First-principles data

| crystal | symmetry | system | theory | result |
|---|---|---|---|---|
| Ag2Cd2InGa | Pm | +3.6% biaxial strain in the (001) plane | PBEsol | calculated electronic band gap 0.0 eV |
| GaAlP2 | Cm | - | PBEsol | formation energy from the elements -0.5 eV per atom |